Calculated properties

The (01-12) surface of Ca10Al6Ge9 [R-3m] (ending in Al over Ge, from the bulk band edges) was studied in r²SCAN, where its VBM depth below vacuum equals 3.43 eV. the (001) Ga$_2$Se$_5$ surface [#12] (terminated by a half-occupied layer of Se, with Se and GaSe beneath) was studied in r²SCAN+rVV10, where its tensile surface stress τ averaged over in-plane directions equals 0.0 N/m. the (110) F$_2$NP surface [#36] (F-terminated, with F and P beneath, from the bulk band edges) was studied in r²SCAN+rVV10, where its VBM depth below vacuum equals 7.93 eV. Within r²SCAN, the (11-20) In$_3$PdPt$_2$Y$_3$ surface [#189] (terminated by 2 In, with PdPt$_2$ beneath) is found to have a work function of 3.98 eV. Within HSE06, a Te-on-As substitution (TeAs) in As$_2$BaGa$_2$ [#14] (atomic position 4e: 0.24, 0.68, 0.05) (remark: further charges may be stable) is found to have a trap level E$_t$ − E$_v$ (+/-) of 1.60 eV and a trap depth E$_c$ − E$_t$ (+/-) of 0.13 eV. the (010) C$_6$H$_{10}$Cu$_2$N$_{20}$ surface [#14] (H-terminated, with NH$_2$ beneath, from the bulk band edges) was studied in r²SCAN+rVV10, where its electron affinity equals 4.50 eV. Within r²SCAN with HSE06 band edges, F on O's site in Sr2Bi2O2S3 [C2/m] (in the growth that favours it most) is found to have a formation energy in the +1 charge state with the Fermi level at the valence band maximum of -0.52 eV, a formation energy in the 0 charge state with the Fermi level at the valence band maximum of 1.04 eV and a formation energy in the -1 charge state with the Fermi level at the valence band maximum of 2.89 eV. The (101) surface of SrPd2As2 [I4/mmm] (ending in half a plane of Sr over Pd) was studied in r²SCAN, where its surface energy σ equals 0.83 J/m².